Simulation summary

## Ga$_2$Al$_2$N$_3$P (P3m1)
PBEsol results
Debye temperature from elastic constants: 597.1 K

## LaIr2B2N (I4/mmm)
LAK results
density of states within about 0.2 eV of the Fermi energy: 0.146 states/eV per atom

## RbMgSbCl$_6$ (P312)
PBEsol results
C33: 14.78 GPa
C44: 6.50 GPa
Poisson's ratio (Voigt–Reuss–Hill average): 0.334
polycrystalline longitudinal sound velocity: 2.983 km s⁻¹
S-wave velocity of the polycrystalline material: 1.490 km s⁻¹
Debye temperature from elastic constants: 158.1 K

## Co4Al4SiGe (C2/m)
PET-OMat-S (machine-learned potential) results
ΔH$_f$: -0.48 eV/atom

## Ba$_2$Pb$_2$P$_2$O (I4/mmm)
r2SCAN results
ΔH$_f$: -0.98 eV/atom

## ZrRhPdCu (Pmmm), keeping the ZrRhPdAu lattice
LDA (VWN) results
density of states within about 0.2 eV of the Fermi energy: 0.287 states/eV per atom
average band velocity magnitude at E$_F$: 3.126 10⁵ m/s

## Ga$_4$Al$_3$N$_5$P$_2$ (Cm)
r2SCAN results
mean bond length at the P site for 4-fold coordination: 2.301 angstrom

## TiRuAl$_2$ (F$\bar{4}$3m), under 8 GPa
PBEsol results
calculated minimum direct energy gap: 0.567 eV

## antiperovskite K$_3$OI
SevenNet-0 (machine-learned potential) results
remark: without LO-TO splitting
highest Γ-point phonon frequency: 221 cm⁻¹

## Ba4SeTe3 (Pmmm)
r²SCANh results
calculated minimum direct energy gap: 2.498 eV

## SnMo$_3$Se$_8$ (R$\bar{3}$)
MACE-MPA-0 (machine-learned potential) results
lowest optical phonon frequency at Γ (imaginary shown as negative): 36.03 cm⁻¹

## Cd2Hg4STe5 (P3m1), +1.5% uniaxial strain along [1-100]
PBEsol results
elastic strain energy: 0.726 meV per atom
uniaxial stress (tension positive): 0.530 GPa

## AgPtCu (P4/nmm), on the lattice of CoPtCu
HSE06 results
remark: without LO-TO splitting
highest Γ-point phonon frequency: 289 cm⁻¹

## Sn2SSeTe2 (P3m1), +1% biaxial strain in the (0001) plane
r²SCAN+rVV10 results
density of states within about 0.2 eV of the Fermi energy: 0.189 states/eV per atom
elastic strain energy: 1.691 meV per atom
average in-plane stress (σ$_{xx}$ + σ$_{yy}$)/2 (tensile > 0): 1.012 GPa

## RbBa$_2$SbO (P4/mmm)
PBEsol results
volume per atom: 31.0 Å³/atom

## Sr2ZnCdC4N8 (Amm2)
PBEsol results
one-third of the trace of the high-frequency dielectric tensor: 3.610
long-wavelength refractive index n$_∞$ averaged over polarisation directions: 1.900